DFT results

EAM (force field) gives Co6PdPt3Ni6 (space group Fmm2) a transverse speed of sound in a polycrystal of 2.221 km/s and an elastic Debye temperature of 327.3 K.